Computed values

According to PBE0-D3(BJ)//ωB97X-D3(BJ), gaseous SiCl3 (name: silicon trichloride) has an AIE of 7.95 eV.
According to HISS, F on O's site in amorphous Ga-Zn oxide (Ga:Zn = 5:1) (at an O site originally bonded to Ga at 1.90 Å, Ga at 1.92 Å, Zn at 2.01 Å, Zn at 2.12 Å, Fermi level at the conduction band minimum, against ½F2 and ½O2) (remark: a learned potential made the glass; not checked against measurements; one site in one model) has a ΔEf (charge +1) of 0.54 eV and a ΔEf (charge -1) of 0.09 eV.
According to DD-PBE0 on HSE06 geometries, C_O in wurtzite ZnO (charge 0, spin 1, about C1 symmetry, nucleus: O with 4 Zn at 1.98 to 2.01 Å, 3.15 Å from the atom with the most spin) has a ¹⁷O isotropic hyperfine coupling constant of -12.4 MHz, an anisotropic ¹⁷O hyperfine coupling constant b (A∥ = a + 2b) of -4.02 MHz and a spin density integrated over the atom's Voronoi cell of 0.048 electrons.
At the LAK on r2SCAN geometries level, an O atom (bonded to 2 In and 2 Zn; 3.37 Å from the defect) at an O vacancy holding two H (charge +2; as one H on metal and a hydroxyl; the missing O was bonded to 1 In, 1 Ga and 1 Zn; nearest metals Ga at 1.6 Å, Zn at 2.0 Å, Zn at 3.0 Å, In at 3.0 Å and In at 3.6 Å) in amorphous InGaZnO4 with a low mass density of 5.24 g cm⁻³ (remark: such values missed their lab check; a learned potential made the glass) shows a ¹⁷O quadrupole coupling C_Q (eQV_zz/h) of -2.82 MHz.
According to r2SCAN+rVV10, defective WZ GaN ([V_cation] = 4.17% of cation sites, [V_N] = 4.17% of N sites, mutually compensating) (stress-free, Ga46N46 cell, lowest unconstrained path found for polarization reversal in 48 formula units) has a V/N_cation at the transition state of 23.44 Å³, a c/a at the transition state of 1.652 and a calculated bandgap (at the transition state) of 1.10 eV.
At the LC-ωPBE-D3(BJ)/SMD//B3LYP-D4 level, the aqueous oxidation of the Si-Si bond of SiH(GeH3)(SiH3)-SiH3 (a cluster model of SiGe) by HO2⁻ (3 further explicit waters, etchant at 1 mol/L, multistep oxidation) (remark: this method missed its lab check) shows a Gibbs free energy of activation ΔG‡ at 25 °C for the greatest climb from the reactants or any previously reached minimum of 71.5 kJ/mol and a log10 of the reaction rate per bond in 1/s from the Eyring equation at 25 °C with 1 M etchant of 0.3.
According to ωB97X-D3(BJ), gaseous BHMe2 (name: dimethylborane) has a ZPVE of 2.312 eV.
At the rev-vdW-DF2 level, the (110) surface of ScSi (Cmcm) (outer planes as cut: Si/Sc/Sc/Si at depths of 0.0/1.0/2.1/3.1 Å, axes: 4.0 × 9.9 × 3.7 Å) (remark: not checked against measurements) shows a WF of 4.91 eV.